{"formula": "LaRh4Sn6", "sg": "I-42m", "xc": "r2SCAN+SOC", "D(E) averaged from about 0.4 eV below to about 0.4 eV above E_F [states/eV per atom]": 0.404}
{"formula": "Ca2RhPt3Si4", "sg": "C222", "case": "substitutional scandium on the calcium site, sublattice concentration 1/6", "xc": "GGA-PBEsol", "D(E) averaged from about 0.4 eV below to about 0.4 eV above E_F [states/eV per atom]": 0.387}
{"formula": "Mg3Y3AgCuZn", "sg": "P-6", "xc": "DFT-LDA", "D(E) averaged from about 0.4 eV below to about 0.4 eV above E_F [states/eV per atom]": 0.836}
{"formula": "LaIrAuAl5", "sg": "Imm2", "case": "neutral gold-site vacancy, 32 atoms per supercell", "xc": "vdW-DF-cx", "D(E) averaged from about 0.4 eV below to about 0.4 eV above E_F [states/eV per atom]": 0.377}
{"formula": "Sc4Ga3Si", "sg": "Pmm2", "xc": "mBEEF", "D(E) averaged from about 0.4 eV below to about 0.4 eV above E_F [states/eV per atom]": 0.685}
{"formula": "YTa7Se4", "sg": "Amm2", "case": "middle impurity pair", "xc": "rev-vdW-DF2", "D(E) averaged from about 0.4 eV below to about 0.4 eV above E_F [states/eV per atom]": 0.610}
{"formula": "Au6Cu7", "sg": "R-3m", "xc": "OFR2", "D(E) averaged from about 0.4 eV below to about 0.4 eV above E_F [states/eV per atom]": 0.312}
{"formula": "ZrPdAg", "sg": "P4/nmm", "case": "Sc substituting for Zr, 1 in 8", "xc": "r2SCAN+SOC", "D(E) averaged from about 0.4 eV below to about 0.4 eV above E_F [states/eV per atom]": 0.657}